First-principles data

Compound & Symmetry & Case & Theory & Remark & Result \\
\hline
HfTi₂Ge₂ & P4/mbm & - & vdW-DF2 & - & density of states within about 0.4 eV of the Fermi level 0.760 states/eV per atom \\
Ti₅Zn₂Al & I4/mmm & vanadium atom occupying a titanium lattice site (next to 4 Al and 8 Ti), substituted fraction x = 1/20 & GGA-PBEsol & doubtful: it relaxed to a cell whose proportions differ from the given one's by over 8% & density of states within about 0.4 eV of the Fermi level 1.015 states/eV per atom \\
TiMo₇ & P4/mmm & vanadium atom occupying a molybdenum lattice site (site 2 of 4), substituted fraction x = 1/28 & GGA-PBEsol & - & density of states within about 0.4 eV of the Fermi level 0.577 states/eV per atom \\
NbIrNi4 & F-43m & neutral Ni-on-Ir antisite, 24-atom cell & r²SCAN & - & density of states within about 0.4 eV of the Fermi level 1.008 states/eV per atom \\
Ca₄Zr₃TaN₈ & R3̄m & - & HSE & - & density of states within about 0.4 eV of the Fermi level 0.115 states/eV per atom \\
Ti₂MoC₃ & Pnma & - & optB88-vdW & - & density of states within about 0.4 eV of the Fermi level 0.353 states/eV per atom \\
La₅B₂N₄O₂ & P1̄ & - & HSE & - & density of states within about 0.4 eV of the Fermi level 0.197 states/eV per atom \\
Ta₄AlC₃ & P6₃/mmc & tungsten atom occupying a tantalum lattice site (WTa) (3-fold site), with 3.12% tungsten & HSE & - & density of states within about 0.4 eV of the Fermi level 0.271 states/eV per atom \\
FeCo3 & P-3m1 & Ru substituting for Fe, 12.5% Ru & GGA-PBEsol & - & density of states within about 0.4 eV of the Fermi level 1.189 states/eV per atom; spin polarisation near the Fermi level -16.48 %; net spin moment of the cell 32.73 μB; largest spin moment on one atom 1.603 μB \\
WMo2VS8 & P3m1 & neutral W-on-Mo antisite (site 1 of 2), 36-atom cell & OFR2 & - & density of states within about 0.4 eV of the Fermi level 0.120 states/eV per atom; spin polarisation near the Fermi level -44.83 %; net spin moment of the cell 2.852 μB; largest spin moment on one atom 0.940 μB \\
VO₂(R) & - & - & DFT-LDA & - & density of states within about 0.4 eV of the Fermi level 0.660 states/eV per atom; spin polarisation near the Fermi level 47.43 %; largest spin moment on one atom 0.908 μB \\
Pd₆InSb & P4/mmm & neutral vacancy on the palladium sublattice (VPd) (site 2 of 2), 32-site supercell & HSE & - & density of states within about 0.4 eV of the Fermi level 0.248 states/eV per atom \\
CoNi₂Ga₆ & P3̄m1 & neutral vacancy on the nickel sublattice (VNi), 36-site supercell & GGA-PBEsol & - & density of states within about 0.4 eV of the Fermi level 0.509 states/eV per atom \\
BaNi₂Ge & P6₃/mmc & - & vdW-DF2 & - & density of states within about 0.4 eV of the Fermi level 0.727 states/eV per atom \\
WTiMo₂S₈ & Imm2 & - & GFN1-xTB (tight binding) & doubtful: it relaxed to a cell whose proportions differ from the given one's by over 8% & density of states within about 0.4 eV of the Fermi level 0.331 states/eV per atom \\
Pd₂In₃ & C2/m & - & r²SCAN & - & density of states within about 0.4 eV of the Fermi level 0.264 states/eV per atom \\
Ni5ZnP & P4/mmm & Te substituting for P, 1 in 4 & HISS & - & density of states within about 0.4 eV of the Fermi level 0.392 states/eV per atom \\
TaVSi & Pnma & - & r2SCAN+SOC & - & density of states within about 0.4 eV of the Fermi level 0.393 states/eV per atom \\
WMnPd₁₄ & P4/mmm & neutral tungsten-on-palladium antisite (WPd) (site 3 of 5), 32-site supercell & GGA-PBEsol & - & density of states within about 0.4 eV of the Fermi level 0.876 states/eV per atom; spin polarisation near the Fermi level 4.62 %; net spin moment of the cell 7.817 μB; largest spin moment on one atom 3.831 μB \\
In₄GeS₃ & Pmmn & - & vdW-DF3-opt2 & - & density of states within about 0.4 eV of the Fermi level 0.253 states/eV per atom \\
Zr₆AlCrO₂ & Amm2 & - & GGA-PBEsol & - & density of states within about 0.4 eV of the Fermi level 0.739 states/eV per atom; shear modulus (Hill average) 83.79 GPa; Young's modulus (Hill average) 211.9 GPa; highest zone-centre vibration of the computed cell 417.1 cm⁻¹; energy of mixing from Zr3AlO and Zr3CrO in the Cmcm structure 5.268 meV/atom; Poisson's ratio (Hill average) 0.265 \\
Cs2AgPbCl6 & I4/m & neutral Pb vacancy, 40-atom cell & HSE & doubtful: the average over energy may be far from the value at the Fermi level itself, and can even change the other way & density of states within about 0.4 eV of the Fermi level 0.118 states/eV per atom \\
In₃Se₂S₂ & P1̄ & - & mBEEF & - & density of states within about 0.4 eV of the Fermi level 0.191 states/eV per atom \\
HfMoN₂ & P312 & vanadium atom occupying a molybdenum lattice site (site 3 of 3), substituted fraction x = 1/9 & GGA-PBEsol & - & density of states within about 0.4 eV of the Fermi level 0.327 states/eV per atom \\
Fe₂NiP & P1 & - & r²SCAN & - & density of states within about 0.4 eV of the Fermi level 0.617 states/eV per atom; spin polarisation near the Fermi level -46.88 %; largest spin moment on one atom 2.747 μB \\
YSnSe₂O & Cmme & - & optB88-vdW & - & density of states within about 0.4 eV of the Fermi level 0.224 states/eV per atom \\
Ba₂CuO₄ & I4/mmm & silver atom occupying a copper lattice site (AgCu), substituted fraction x = 1/5 & GGA-PBEsol & - & density of states within about 0.4 eV of the Fermi level 0.622 states/eV per atom \\
Ni2In2Bi & P3m1 & Ag substituting for Bi, 1 in 6 & GGA-PBEsol & - & density of states within about 0.4 eV of the Fermi level 0.455 states/eV per atom \\
La2RuNi3 & R-3m & Ca substituting for La, 1 in 8 & vdW-DF-cx & - & density of states within about 0.4 eV of the Fermi level 0.873 states/eV per atom \\
Zr₃PtPd₂Al₃ & P31m & nickel atom occupying a palladium lattice site (NiPd), substituted fraction x = 1/6 & HSE & - & density of states within about 0.4 eV of the Fermi level 0.467 states/eV per atom \\
TiW₂ & Fd3̄m & zirconium atom occupying a titanium lattice site (ZrTi), substituted fraction x = 1/8 & GGA-PBEsol & - & density of states within about 0.4 eV of the Fermi level 0.524 states/eV per atom \\
TiCu₂Al & Fm3̄m & rhenium atom occupying a copper lattice site (ReCu), with 6.25% rhenium & r²SCAN & - & density of states within about 0.4 eV of the Fermi level 0.398 states/eV per atom \\